| crystal | space group | theory | remark | E_mix (ref. Cs2KLa3Te6 and Cs2KLa3Se6, both C2/m) [meV atom⁻¹] |
|---|---|---|---|---|
| Cs2KLa3Te3Se3 | P1 | HSE06 | doubtful: it includes the strain energy of another functional's geometry | 7.283 |